DFT results

Task: estimate the PBE0-D3(BJ)/SMD//B3LYP-D4 with no outer waters result for the aqueous conversion of [NbO(C2H4NO2)(C2H5NO2)(OH)2] (distorted octahedral, singlet, ligand bound by 1 amine N and 2 carboxyl O, protonated at amine N) to [NbO(C2H4NO2)2(OH)] (octahedral, singlet, ligand bound by 2 amine N and 2 carboxyl O) (balanced by liquid water; ligand, in any protonation state: glycinate) (remark: not checked against measurements).
Answer: standard Gibbs free energy change at 25 °C 6.8 kJ mol⁻¹

Q: What does ωB97X-D3(BJ) give for the reactant complex of the gas-phase ligand exchange Ni(acac)2 + Al(CH3)2Cl → Ni(acac)Cl + Al(acac)(CH3)2 (triplet; acac: acetylacetonate) (remark: a ground state's spin is unsure)?
A: The S − S(separated reactants) at 298 K and 1 bar is -194.8 J/(mol K).